Calculated properties

crystal & symmetry & theory & result \\
\hline
Ga5As3Te3 & Pc & r²SCAN+rVV10 & volume per atom 26 Å3/atom \\
Zr$_4$BN & P2/m & DFT (r2SCAN) & bulk modulus B$_0$ 121 GPa \\
Al$_8$Mg$_{16}$Ag$_7$NaTe$_{32}$ & I$\bar{4}$2m & HSEsol & net magnetization 0.0 μ_B/atom \\
In$_2$Ti$_3$ZrN$_2$ & P3m1 & DFT (r2SCAN) & G-modulus 97 GPa; Young modulus 240 GPa \\